Calculated properties

LAK on r²SCAN geometries predicts that Cl-doped GaN (P63mc, 6.25% of N sites substituted, 2.7×10²¹ cm⁻³) (periodically repeated neutral dopants, lattice constants fixed at the undoped r2SCAN values, no SOC) (remark: not checked against measurements; the structure may be peculiar to so small a cell; the conduction band edge is ill-defined) has a shift of the lowest split CBM level upon doping of -1.132 eV, a spectral weight of the lowest level formed by splitting of the conduction band edge Ec of 37 %, a doping-induced energy shift of the second level from the bottom of the split CB edge manifold of 0.483 eV and a spectral weight of the first excited sublevel of the split conduction band minimum (CBM) of 58 %. r²SCAN on r²SCAN+rVV10 geometries gives a surface Ti atom (bonded to 8 Si, and to Cl of the adsorbate; 0.1 Å above the adsorbate-free surface's top heavy atom; one of 2 alike) beside intact adsorbed MoOCl4 on clean C54-TiSi₂(001) (coverage = 0.64/nm2) (remark: the thin slab distorts; the surface is metastable, as it has a lower form; partly dissociated, with a bond stretched by over 18%; at best metastable, as a reacted form is lower; may include a change of magnetic state) a q_Bader(Ti) with the core hole (hole charge included) of 0.93 e and a local spin moment of Ti in the presence of the core hole of 2.09 μB. rev-vdW-DF2 gives the band of the symmetric C-H stretch of CH3 bonded to C (2 modes per cell) at the reacting site after the step O-AlMe(OiPr)* + H2O → O-Al(OH)(OiPr)* + CH4 (earlier: AlMe2(OiPr) monomer binds at O-H and loses Me as CH4) on amorphous InGaZnO₄ slab bearing 6.9 OH per square nanometer of surface (in-plane cell area of 1.2 nm²) (remark: such values missed their lab check in r2SCAN+rVV10; one small patch, and a learned potential made the glass; the product may have lower forms) an ω_harm (intensity-weighted mean) of 2928 cm-1. harmonic transition-state theory on optB88-vdW//rev-vdW-DF2 gives the reaction SiHCl3* → SiHCl2* + Cl* on Si-terminated tetragonal MoSi2(112) precovered with 3.6 (Cp) per nm² (in-plane cell area 1.65 nm²) (remark: the same calculation in rev-vdW-DF2 missed its lab check on clean surfaces' barriers; the layer rearranges into a higher form than its reference, and a lower one may exist; the barrier may be too high, as the path starts above the reactants' lowest state; the search may have missed a lower arrangement of the layer; DFT didn't follow the whole path) a lg(k_rev/s⁻¹) at 300 °C, site-normalised, unit coverages of -2.7. DFT (r2SCAN) gives an O atom (bonded to 1 Ga and 2 Zn at 1.83 to 1.98 Å) in amorphous In-Ga-Zn oxide (In:Ga:Zn = 1:1:4) (defect-free, quenched sample 6) (remark: such values missed their lab check; a learned potential made the glass) a ¹⁷O quadrupole coupling C_Q (eQV_zz/h) of 4.74 MHz and an EFG asymmetry parameter η of 0.15. CCSD(T)//ωB97X-D3(BJ) gives the exchange reaction ScBr₃(g) + GeH₄(g) → ScHBr₂(g) + GeH₃Br(g) (remark: not checked against measurements) a heat of reaction ΔH at 298 K of 156.5 kJ mol⁻¹. r²SCAN+rVV10 predicts that one V atom on free-standing monolayer 1H-MoTe2 with two Te vacancies, one in each face and as close as they can be (at the transition state for passing through) has an energy cost of deforming the sheet of 1.44 eV. r²SCAN on HSE06 geometries predicts that a fluorine–fluorine defect pair (F_O–F_O) in rutile (TiO₂) (charge +1, spin 1/2, about C1 symmetry, nucleus: O with 3 Ti at 1.86 to 2.02 Å, 2.02 Å from the atom with the most spin) (remark: this charge is never the stable one; in a test radical the isotropic part was over 25% off the all-electron value) has an a_iso(¹⁷O) of 3.96 MHz and an anisotropic part b of the ¹⁷O hyperfine interaction (A∥ = a_iso + 2b) of -1.88 MHz. binary-encounter-Bethe (BEB) theory on Hartree-Fock orbitals with an ωB97M-V threshold predicts that gaseous Ga(CH2Ph)Cl2 (name: (benzyl)dichlorogallium) (remark: this method missed its lab check) has a total electron-impact ionization cross section at the peak of 23.1 Å². r²SCAN+rVV10 gives Ge_2O≡Ge dangling bond near the Ge(001)/HfO₂ interface (0.4 Å into the Ge from interface 2, the lower (001) face of Ge against HfO2, total charge 0, reaction: Ge• + H2O → Ge-OH + H) (remark: one path at one site in one model; the start was held apart, and is no minimum; the released atom ends up bonded, not free; may include a change elsewhere in the stack; the path dips below its start; not checked against measurements) a relative energy of the initial state (zero: separated neutral dangling bond and H₂O gas molecule) of -0.30 eV. r²SCAN+rVV10 predicts that rs-GaN with 4.17 cation% Li and 8.33 cation% Ti (no applied stress, one SQS realization with cell contents Ga₄₂Ti₄Li₂N₄₈) has an average Bader charge of Ga of 1.75 e, an average Bader charge of Li of 0.89 e, an average Bader charge of Ti of 2.11 e and an average Bader charge of N of -1.75 e. r²SCAN on HSE06 geometries gives an indium–selenium defect pair (In_Si–Se_Si) in Si (charge 0, spin 1/2, about C3v symmetry, nucleus: Si with 4 Si at 2.35 to 2.36 Å, 5.82 Å from the atom with the most spin, mean of 6 alike) (remark: probably depends on the cell's size) a Voronoi atomic spin population ρ of 0.009 electrons. harmonic transition-state theory on rev-vdW-DF2 predicts that CH₃C(C)(CH₃)NH₂* → CH₃C(C)CH₃* + NH₂* on W(110) (remark: this method missed its lab check on barriers) has a log10 of the forward rate coefficient in s⁻¹ at 200 °C of 5.5, a log10 of the forward rate coefficient in s⁻¹ at 300 °C of 6.9, a log10 of the forward rate coefficient in s⁻¹ at 400 °C of 7.9 and a lg(k_rev/s⁻¹) at 300 °C, site-normalised, unit coverages of 0.3. r²SCAN on HSE06 geometries predicts that nickel substituting for silicon in orthorhombic N2 O1 Si2 in Cmc2₁ (charge 0, spin 2, about C1 symmetry, nucleus: Si with 1 O at 1.61 Å and 3 N at 1.71 to 1.75 Å, 3.09 Å from the atom with the most spin) (remark: the isotropic part lacks core polarization) has an isotropic hyperfine constant a(²⁹Si) of 5.22 MHz and a ²⁹Si anisotropic HFCC A_aniso (A∥ = A_iso + 2A_aniso) of -0.27 MHz. PBEsol on HSE06 geometries predicts that an yttrium–vacancy defect pair (Y_Al–V_Al) in Al1 N1 (charge 0, spin 3/2, about Cs symmetry, nucleus: Al with 4 N at 1.82 to 1.89 Å, 3.19 Å from the atom with the most spin, mean of 2 alike) has an aluminum-27 nuclear quadrupole coupling eQV_zz/h of 4.42 MHz and a Voronoi atomic spin population ρ of 0.003 electrons. DFT (r2SCAN) gives an O atom (bonded to 2 Ga and 2 Zn; 3.21 Å from the defect) at interstitial H (charge -1; as H on metal; nearest metals Zn at 1.6 Å, Zn at 1.7 Å, Zn at 2.5 Å, Zn at 3.0 Å and Ga at 3.0 Å) in amorphous Ga-Zn oxide (Ga:Zn = 1:5) (remark: such values missed their lab check; a learned potential made the glass; usually not the lowest form at this charge; includes a lasting rearrangement of the glass) a ¹⁷O quadrupole coupling C_Q (eQV_zz/h) of 3.09 MHz and an EFG asymmetry parameter η of 0.57. transition-state theory with Eckart tunneling on ωB97M-V//ωB97X-D3(BJ) predicts that the homogeneous gas-phase protolytic reaction between IrF₆ and CH₃SH producing Ir(CH₃S)F₅ and HF (remark: this method missed its lab check on rates; one step's saddle wasn't found in DFT; needs a change of spin, so may be far slower; strong spin-orbit coupling is left out) has a log₁₀(k∞/cm³ molecule⁻¹ s⁻¹) at 100 °C for the quartet pathway of -13.2, a log₁₀(k∞/cm³ molecule⁻¹ s⁻¹) at 200 °C for the quartet pathway of -13.1, a log₁₀(k∞/cm³ molecule⁻¹ s⁻¹) at 300 °C for the quartet pathway of -12.9 and a log₁₀(k∞/cm³ molecule⁻¹ s⁻¹) at 400 °C for the quartet pathway of -12.8. DFT (r2SCAN) gives an O atom (bonded to 2 Ga and 1 Zn; 2.90 Å from the defect) at an O vacancy (charge +2; the missing O was bonded to 2 Ga and 1 Zn; nearest metals Ga at 2.1 Å, Zn at 2.1 Å, Ga at 2.5 Å, Zn at 2.8 Å and Ga at 3.1 Å) in amorphous gallium zinc oxide with an atomic Ga:Zn ratio of 2:1 (remark: such values missed their lab check; a learned potential made the glass; includes a lasting rearrangement of the glass) a ¹⁷O quadrupole coupling C_Q (eQV_zz/h) of 4.18 MHz and an EFG asymmetry parameter η of 0.48. HSE06 on r²SCAN geometries gives a Ga atom (bonded to 4 O; 3.24 Å from the defect) at interstitial H (charge +1; as a hydroxyl; nearest metals Ga at 2.4 Å, Ga at 2.6 Å, Ga at 2.9 Å, Ga at 2.9 Å and In at 3.1 Å) in amorphous indium gallium oxide with an atomic In:Ga ratio of 1:5 (remark: such values missed their lab check; a learned potential made the glass; includes a lasting rearrangement of the glass) a C_Q (e²qQ/h) of ⁷¹Ga of 19.0 MHz. DFT (r2SCAN) predicts that Ni migration by the interstitial mechanism in zinc-blende GaAs in F-43m (path: the lowest for long-range travel, charge 0) (remark: this method missed its lab check) has a migration barrier at a hydrostatic volumetric strain of -1.5% of 0.451 eV, a migration barrier at a hydrostatic volumetric strain of +1.5% of 0.478 eV, a minimum hopping barrier among orientations at ε_biaxial = -2% in the (001) plane of 0.409 eV, a minimum hopping barrier among orientations at ε_biaxial = +2% in the (001) plane of 0.443 eV, an activation energy for migration in the most favorable orientation, uniaxially stressed along [110] to -1% strain of 0.454 eV and an activation energy for migration in the most favorable orientation, uniaxially stressed along [110] to +1% strain of 0.468 eV. DFT (r2SCAN) predicts that an O atom (bonded to 4 Zn; 3.57 Å from the defect) at an O vacancy with one H 4.3 Å away (charge -1; as H on metal; the missing O was bonded to 2 In and 2 Zn; the metals nearest to the vacant site are In at 1.7 Å, Zn at 1.9 Å, Zn at 2.0 Å, Zn at 2.6 Å and Zn at 3.3 Å) in a-In–Ga–Zn–O with cation ratio In:Ga:Zn = 1:1:2 (remark: such values missed their lab check; a learned potential made the glass; it may ionize in a larger cell; metals trap two of the electrons, and in HSE06 such forms are almost never as stable as charge +1; includes a lasting rearrangement of the glass) has a ¹⁷O quadrupole coupling C_Q (eQV_zz/h) of 3.59 MHz and an EFG asymmetry parameter η of 0.39. ωB97M-V/SMD//B3LYP-D4 gives the aqueous cleavage of the Ge-Ge bond of GeH3-GeH3 (a cluster model of germanium) by F⁻ with NH4⁺ (1 M pre-complexed etchant, +3 explicit H2O, direct reaction, no adduct formed) (remark: this method missed its lab check) an E_elec(RC) rel. to isolated reactants of -24.4 kJ mol⁻¹, an electronic energy of the first intermediate relative to the separated reactants (with the bond broken and a new group on the center) of 82.0 kJ/mol, a relative electronic energy of the second intermediate (bond cleaved, new group at the center, separated reactants set to zero) of 82.8 kJ mol⁻¹, an electronic energy change from the separated reactants to transition state 3 (hydrogen transfer) of 111.1 kJ mol⁻¹ and an electronic energy change from the isolated reactants to the product complex of 11.5 kJ mol⁻¹. G0W0@ωB97X-D3(BJ)//ωB97X-D3(BJ) gives gaseous TaMe5 (name: pentamethyltantalum) (remark: not checked against measurements) a vertical ionization energy from occupied level 7 (counted from the HOMO, degenerate levels as one) of 13.5 eV, a vertical ionization energy from occupied level 8 (counted from the HOMO, degenerate levels as one) of 14.2 eV, a vertical ionization energy from occupied level 9 (counted from the HOMO, degenerate levels as one) of 14.6 eV, a vertical ionization energy from occupied level 10 (counted from the HOMO, degenerate levels as one) of 21.2 eV and a vertical ionization energy from occupied level 11 (counted from the HOMO, degenerate levels as one) of 22.0 eV. r²SCAN-D4/SMD//B3LYP-D4 predicts that the aqueous cleavage of the Sn-O bond of Sn(OH)3-OGa(OH)2(H2O) (a cluster model of an oxide of In, Ga, Zn or Sn, such as IGZO or ITO) by oxalic acid (3 additional explicit H₂O, etchant at 1 mol L⁻¹, path starting with binding of the new group at the metal center) (remark: this method missed its lab check; rough, as its top isn't a saddle; the metal has fewer neighbors than in many solids, so may react far more easily than its film; the metal may hold too few waters; ωB97M-V's barriers on metals are below measured ones; forms with a further bridge, which can be much lower, were left out) has a log₁₀(k_TST/s⁻¹) per bond (25 °C, [etchant] = 1 M) of 3.2. DFT (r2SCAN) predicts that a vacant N site near the interface of Si₃N₄ on both polar faces of GaN (depth 2.2 Å in a-Si₃N₄ from interface 2 with the N face (0001̄) of GaN, site with 3 Si neighbours) (remark: one site in one model; its rebonding leaves an atom further out short of a bond; not converged with the cell's size; the same calculation in HSE06 missed its lab check) has an effective correlation energy U_eff at charge state +1 of 2.13 eV. PBE0-D3(BJ) on r²SCAN+rVV10 geometries gives the reaction As-Se + HCl → As-Cl + H-Se of one molecule with one As-Se bond in a-As₂Se₃ (for cleavage of one 2.42 Å bond selected for a low transition-state energy, where the attacked As has 3 Se neighbors and the departing Se has 2 As neighbors, with an As–Se–As angle of 105°) (remark: the same calculation in r2SCAN+rVV10 missed its lab check on reaction energies; a learned potential made the glass; the attacked bond doesn't fully break) a ΔrE relative to the infinitely separated molecule and glass, negative if exoergic of 0.09 eV. DFT (r2SCAN) predicts that a Ga atom (bonded to 4 O; 3.14 Å from the defect) at an O vacancy (charge 0; the missing O was bonded to 1 In and 2 Ga; nearest metals In at 1.7 Å, Ga at 1.8 Å, Ga at 2.6 Å, Ga at 3.1 Å and In at 3.8 Å) in a-In–Ga–Zn–O with cation ratio In:Ga:Zn = 3:2:1 (remark: not checked against measurements; a learned potential made the glass; with the core hole its sign may differ) has an initial-state chemical shift of the Ga 1s binding energy from its mean in the defect-free film of -0.49 eV and an initial-state ΔBE(Ga 1s) vs. the same atom without the defect of -0.10 eV. RPBE//r²SCAN+rVV10 gives the reaction SiH2Cl2(g) + NH2* → NH(SiH2Cl)* + HCl(g) (exchange with a surface group; the two bonds swap partners) at a surface In atom on H-passivated InN(0001), except at the reaction site (3/4 ML H, with an H-terminated In neighbour, 1.30 nm² supercell) (remark: not checked against measurements; a higher saddle may lie on the way; the saddle may be that of another motion; the surface rearranged as it relaxed) an Ea (relative to an intermediate) of 1.62 eV, an apparent barrier referenced to separated reactants of 0.65 eV, a backward barrier from an intermediate of 1.48 eV and an Ea,overall incl. desorption (largest energy increase from any state to a later one) of 1.62 eV. HSE06-D3(BJ) on r²SCAN+rVV10 geometries predicts that one O2 molecule on free-standing monolayer h-BN with a ten-atom hole (two fused rings) whose 8 rim atoms each carry one H (the relaxed defect's two sides differ, and one is called the upper) (remark: r2SCAN+rVV10 missed its lab check on the few such cases measured; the molecule can also react with the sheet; partly strain, at r2SCAN+rVV10's lattice constant) has an energy at the translocation transition state relative to the isolated gas species and membrane of 0.20 eV and an energy barrier for transmission through the membrane from the physisorbed state on the upper side of 0.274 eV. DFT (r2SCAN) gives β-Ga2O3 (C2/m) with V on 4.17% of the Ga sites (1.6×10²¹ cm⁻³) (periodic array of neutral dopants, site beside 6 O, at the undoped r2SCAN lattice, site symmetry m, no spin-orbit coupling) (remark: not checked against measurements; other states lie between the host-like edges) a calculated change in the gap between the host-like VBM and CBM on doping of 0.130 eV. RPBE//r²SCAN+rVV10 gives the reaction N-SiH2Cl* + NH3 + NH3 → N-SiH2(NH2)* + NH3·HCl (co-reactant's ligand exchange; following N-H* + SiH2Cl2 → N-SiH2Cl* + HCl; the grafted Si is bonded to one NH of the surface) on (0001) surface of β-Si₃N₄ covered by 6.0 NH₂ and 6.0 NH per nm² (A = 1.50 nm² per surface cell) (remark: r2SCAN+rVV10 missed its lab check on barriers) a reaction barrier, largest energy increase from a minimum to a saddle of 0.55 eV, an apparent barrier referenced to separated reactants of 0.65 eV and a back-reaction barrier (largest minimum-to-saddle climb) of 0.40 eV. HISS gives an O vacancy with added H and F near the interface of amorphous HfO2 on amorphous SiO2 (0.3 Å into the amorphous HfO2 from interface 1) (remark: one site in one model; the glass itself may hold the carrier; the same calculation in HSE06 missed its lab check) a thermodynamic charge-state transition energy (0/-2) measured from the valence band top of amorphous HfO₂ of 5.43 eV.